{"compound": "Tl2PbCl8", "space_group": "#12", "method": "r2SCAN + spin-orbit coupling", "hole-band spin splitting [meV]": 0.00, "spin-splitting coefficient α_VB [eV Å]": 0.00, "conduction-electron spin splitting [meV]": 0.00, "linear spin-splitting coefficient of the conduction band [eV Å]": 0.00}
{"compound": "UH4I5", "space_group": "#79", "method": "r2SCAN+rVV10", "U 6d PDOS per atom integrated over occupied states": 2.7, "U 5f PDOS per atom integrated over occupied states": 2.9, "VBM-referenced center of mass of the occupied U 5f partial DOS [eV]": -0.83, "H 1s PDOS per atom integrated over occupied states": 1.0, "VBM-referenced center of mass of the occupied H 1s partial DOS [eV]": -4.39, "I 5p PDOS per atom integrated over occupied states": 5.0}
{"compound": "BaSb2Te4", "space_group": "Cmcm", "method": "r2SCAN+rVV10", "VBM-referenced center of mass of the occupied Te 5s partial DOS [eV]": -10.75, "Te 5p PDOS per atom integrated over occupied states": 4.6, "VBM-referenced center of mass of the occupied Te 5p partial DOS [eV]": -2.15}
{"compound": "La3CSb", "space_group": "#194", "method": "r2SCAN+rVV10", "ratio of absorption cross-section to particle volume for a small sphere suspended in water at wavelengths of 400 to 700 nm [μm²/μm³]": 12, "ratio of absorption cross-section to particle volume for a small sphere suspended in water at wavelengths of 700 to 1350 nm [μm²/μm³]": 8.3}